DFT results

Compound	Space group	Case	Theory	Remark	Result
NiAs-type SnCu	-	substitutional Rh on the Sn site, 1 out of 16	DFT (r2SCAN)	-	DOS near EF (about ±0.4 eV) 0.358 states/eV per atom
Pd5Se2	P-1	S substituting for Se, 1 in 8	r²SCAN+SOC	-	DOS near EF (about ±0.4 eV) 0.591 states/eV per atom
HfTaSSe₃	P3m1	substitutional Br on the S site, 1 out of 4	r²SCAN+D3(BJ)	doubtful: the average over energy may be far from the value at the Fermi level itself, and can even change the other way	DOS near EF (about ±0.4 eV) 0.289 states/eV per atom
LaAg₃Zn₂	P6/mmm	-	vdW-DF3-opt1	-	DOS near EF (about ±0.4 eV) 0.558 states/eV per atom
IrPd₃Ni₄Si₈	Cm	neutral interstitial Pd, supercell size: 32 atoms	hybrid DFT (HSE06)	-	DOS near EF (about ±0.4 eV) 0.213 states/eV per atom
V₆Cr₅Al	C2/m	-	hybrid DFT (HSE06)	-	DOS near EF (about ±0.4 eV) 0.624 states/eV per atom
VTaNbC₃	P3m1	substitutional Hf on the vanadium site (site 1 of 2), 25% Hf-doped	vdW-DF3-opt1	-	DOS near EF (about ±0.4 eV) 0.391 states/eV per atom
TaPt₂SeS₄Te	Cm	-	rev-vdW-DF2	-	DOS near EF (about ±0.4 eV) 0.297 states/eV per atom; alloy formation enthalpy from the Cm parent compounds TaPt₂Se₅Te and TaPt₂S₅Te -17.21 meV/atom
WCu₄	Pm	neutral Cu antisite on the W site (14-fold site), supercell size: 30 atoms	DFT-PBEsol	-	DOS near EF (about ±0.4 eV) 0.547 states/eV per atom
TiMo₃Se₆Te₂	Imm2	substitutional Br on the Se site (next to 3 Mo), 1 out of 12	r²SCAN-L	-	DOS near EF (about ±0.4 eV) 0.361 states/eV per atom
Ta₅Mo₂	R3̄m	-	r²SCAN+SOC	-	DOS near EF (about ±0.4 eV) 0.901 states/eV per atom
Sc2ZnAl3	P63/mmc	Cu substituting for Zn, 1 in 6	DFT-PBEsol	-	DOS near EF (about ±0.4 eV) 0.707 states/eV per atom
Ru₂ZnO₆	P4₂/mnm	-	r²SCAN+SOC	doubtful: the average over energy may be far from the value at the Fermi level itself, and can even change the other way	DOS near EF (about ±0.4 eV) 0.558 states/eV per atom
gamma2-Mn5Al8	R3m	Nb substituting for Mn (next to 7 Al and 5 Mn), 1 in 10	hybrid DFT (HSE06)	-	DOS near EF (about ±0.4 eV) 0.360 states/eV per atom; DOS spin polarization near EF -14.22 %; net spin magnetic moment per cell 29.67 Bohr magnetons; highest spin moment of any atom 3.815 Bohr magnetons
TaNb₂MoC₂	P3m1	-	optPBE-vdW	-	DOS near EF (about ±0.4 eV) 0.393 states/eV per atom
Hf₂Ir₂Co₂InAl	P4̄m2	substitutional Ni on the Co site, 1 out of 8	DFT-PBEsol	-	DOS near EF (about ±0.4 eV) 0.502 states/eV per atom; DOS spin polarization near EF 17.12 %; net spin magnetic moment per cell 6.016 Bohr magnetons; highest spin moment of any atom 0.993 Bohr magnetons
HfNiP	P-6m2	Fe substituting for Ni, 1 in 12	MS1	-	DOS near EF (about ±0.4 eV) 0.458 states/eV per atom
Ni7As2Te	I4/mmm	-	DFT-PBEsol	-	DOS near EF (about ±0.4 eV) 0.725 states/eV per atom
Sr₂FeNiO₆	Fm3̄m	-	HLE17	-	DOS near EF (about ±0.4 eV) 0.473 states/eV per atom; highest spin moment of any atom 3.170 Bohr magnetons
Zr3MoC2N2	P1	neutral N vacancy (next to 2 Mo and 4 Zr), 32-atom cell	hybrid DFT (HSE06)	-	DOS near EF (about ±0.4 eV) 0.289 states/eV per atom
Y₄Ag₂InGa	R3̄m	neutral Ga antisite on the Y site (14-fold site), supercell size: 32 atoms	hybrid DFT (HSE06)	-	DOS near EF (about ±0.4 eV) 0.482 states/eV per atom
Hf₂Mo₃Si	P6₃/mmc	-	BEEF-vdW	-	DOS near EF (about ±0.4 eV) 0.720 states/eV per atom
Cu₄MnTe₄	I4̄2m	-	DFT-PBEsol	-	DOS near EF (about ±0.4 eV) 0.425 states/eV per atom; DOS spin polarization near EF 38.39 %; highest spin moment of any atom 3.513 Bohr magnetons
Hf₅CuPb₃	P6₃/mcm	substitutional Sb on the Pb site, 1 out of 12	SG4	-	DOS near EF (about ±0.4 eV) 0.714 states/eV per atom